DFT results

At the r2SCAN level, a (011) slab of La₂Ru (Pnma) shows a surface energy σ of 0.80 J/m2.